Computed values

Calculations on GeSeS [P21/c, No. 14] with r2SCAN+rVV10 yield an elastic tensor component C46 of -0.5 GPa. With r2SCAN, we obtain for TiTaCo2 [Fm-3m, No. 225] a local magnetic moment on Ti of 0.05 μB, a local magnetic moment on Ta of 0.04 μB and a local magnetic moment on Co of 1.50 μB.